Hg1 P1 Sb1 (P3m1), Si at the P position, 1/24 substitution by GAM (remark: doubtful: it includes the strain energy of another functional's geometry) => substitutional energy 0.23 eV
ZrNi4P2 (P42/mnm), W substituting for Zr, 1 in 4 by DFT (PBEsol) => DOS within ~0.4 eV of EF 0.686 states/eV per atom
C2 Ge3 Si4 Sn1 (Cm), Bi at the Si position (next to 2 C), 1/12 substitution by DFT (PBEsol) => DOS within ~0.4 eV of EF 0.179 states/eV per atom
Co1 Pb3 Zr5 (P6_3/mcm) by r2SCAN meta-GGA => DOS within ~0.4 eV of EF 0.834 states/eV per atom
C5 Si4 W1 (R3m), Ga at the Si position (site 4 of 4), 1/16 substitution by HSE06 hybrid DFT (remark: doubtful: the cells may differ in a second way, such as a distortion that only some of them made, so their differences needn't come from the stated change) => DOS within ~0.4 eV of EF 0.139 states/eV per atom
Zr2TaMoC4 (R3m), (11-20) surface, 4.8 Å film by optB88-vdW => DOS within ~0.2 eV of EF 0.420 states/eV per atom
Zr3AlC2 MAX phase, In at the Al position, 1/6 substitution by DFT (PBEsol) => DOS within ~0.4 eV of EF 0.309 states/eV per atom
Au6 Bi1 In2 Sb3 (Pm) by HSE06 hybrid DFT (remark: doubtful: it includes the strain energy of another functional's geometry) => Au3InBi2–Au3InSb2 mixing energy (Cmcm endmembers as reference) -1.047 meV/atom